Calculated properties

We ran r2SCAN on orthorhombic Sc6RhIr5 (Cmmm, No. 65) and found that its volume is 17 Å³/atom.

We ran r2SCAN on rhombohedral Sr4PaNp3N8 (R-3m, No. 166) and found that its plasma frequency is 1.25 eV, its rms Fermi velocity is 2.02 ×10⁵ m/s, its resistivity times mean free path is 67.0 ×10⁻¹⁶ Ω m², its lowest plasma frequency is 1.07 eV, its highest plasma frequency is 1.33 eV and its resistivity times mean free path along best axis is 55.6 ×10⁻¹⁶ Ω m².

When hexagonal GaAlTe2 (P-6m2, No. 187) is calculated with GW (G0W0 from r²SCAN), the theoretical band gap is 1.5 eV.

When cubic InGa7Sb8 (F-43m, No. 216) is calculated with HSE06, the theoretical band gap is 0.6 eV.